monoclinic Mn4Sc3LuSi4 in Pm by DFT (r2SCAN) → net spin moment 0.00 Bohr magnetons per atom
La8Hf15FeIr16 in P-4m2 by DFT (r2SCAN) → modulus of elasticity in shear 30 GPa, modulus of elasticity 85 GPa
monoclinic WPb2O5 in C2/m, neutral missing O atom, O-rich chemical potentials by DFT (r2SCAN) → formation energy E_f 4.00 eV
tetragonal TaZrN in P4/nmm by r2SCAN+rVV10 → net spin moment 0.00 Bohr magnetons per atom
Fe13Co2 in C2/m by DFT (r2SCAN) → atomic volume 11.6 Å³ per atom
orthorhombic Cd4HgS5 in Cmc2_1 by DFT (r2SCAN) → modulus of elasticity in shear 16 GPa, modulus of elasticity 45 GPa
orthorhombic OsPr3O7 in Cmcm by hybrid DFT (HSE06) (remark: 4f moments left out) → largest atomic magnetic moment 1.41 Bohr magnetons, μ0M 0.00 T, FM stabilisation energy against the most favourable competing order -36 meV per magnetic atom
orthorhombic Al4GaSb5 in Imm2 by HSE06 with spin-orbit coupling → theoretical bandgap energy 1.38 eV [measured: Al0.8Ga0.2Sb (alloy, F-43m): band gap 1.49 eV (300 K, cast ingot, p-type 8.6e17 to 2.8e18 cm-3, optical)]
CdIn4As4Se in R3m by G0W0 from r2SCAN → theoretical Eg (G0W0) 0.34 eV
rhombohedral CTe7S16 in R-3m by HSE06+D3 → D_calc 4.49 g/cm³, energy above the lowest-energy combination of other phases 423 meV/atom
orthorhombic cobalt(II) tellurite in Pnma by DFT (r2SCAN) → heat of formation -1.08 eV per atom
monoclinic TaBiCaO5 in P2_1/c by hybrid DFT (HSE06) → atomic volume 13.5 Å³ per atom
orthorhombic SrGeSe2 in Pmc2_1 by derived from HSE06, and from the study of doping limits (r2SCAN+rVV10, against HSE06's band edges) → energy span from the hole-doping limit to the electron-doping limit 1.43 eV
triclinic Ga8CuAg7Te8S8 in P1 by HSEsol → bandgap calculated with spin–orbit coupling (SOC) 1.48 eV, D_calc 5.59 g/cm³, energy above the lowest-energy combination of other phases 39 meV/atom
cubic RhSr2 in Fm-3m by DFT (r2SCAN) → D_calc 4.78 g/cm³, energy above the lowest-energy combination of other phases 94 meV/atom, E_coh 3.12 eV per atom, density of states at the Fermi level 1.11 per eV per atom
monoclinic BaV2O10As2 in Cc by r2SCAN+U (remark: the magnetic order is undecided) → largest atomic magnetic moment 0.72 Bohr magnetons, μ0M 0.00 T, FM stabilisation energy against the most favourable competing order -1 meV per magnetic atom
cubic CrCu3Se4 in P-43m by DFT (r2SCAN) → net spin moment 0.12 Bohr magnetons per atom
orthorhombic Hf6BeN4 in Cmcm, (110) face by DFT (r2SCAN) → γ_surf 2.33 J m-2
rhombohedral InCu4P10 in R3m by DFT (r2SCAN) → atomic volume 18.1 Å³ per atom
cubic Cd3MgSe4 in P-43m, (210) face by r2SCAN+rVV10 → γ_surf 0.61 J m-2
orthorhombic Ni2Zr2Si3 in Cmcm by DFT (r2SCAN) → K0 172 GPa
Tb(SeO3)Br in Pnma by hybrid DFT (HSE06) (remark: 4f levels left out) → theoretical smallest direct gap 5.55 eV
AlSe in P63/mmc by r2SCAN+rVV10 → modulus of elasticity in shear 18 GPa, modulus of elasticity 46 GPa
monoclinic SnMnI4 in C2/m by r2SCAN+rVV10 → modulus of elasticity in shear 9 GPa, modulus of elasticity 23 GPa